Calculated properties

crystal & theory & remark & d_reactant(Hf-C), leaving ligand [angstrom] & total WMBO to the leaving ligand & relaxed force constant (1/compliance constant) of the scissile bond [N/m] & net Bader charge on the leaving group in the reactant [e] & electronic dissociation energy to frozen fragments [kJ mol⁻¹] \\
\hline
gas-phase reaction Hf(CF3)Cl3 → HfCl3 + CF3 & PBE0-D3(BJ) & - & 2.272 & 0.73 & 186 & -0.60 & 325 \\
gas-phase reaction HfMe → Hf + Me & PBE0-D3(BJ) & spin-orbit coupling is treated only roughly & 2.134 & 1.01 & 220 & -0.55 & 319 \\